DFT results

[PBEsol] Li4GaBSb2 (R-3m, rhombohedral), at 3 GPa: electronic DOS in a window of about ±0.4 eV centered on the Fermi energy = 0.221 states/eV per atom
[PBE] Na2TaNbO6 (R-3, rhombohedral) (remark: doubtful): effective mass of electrons = 0.48 m₀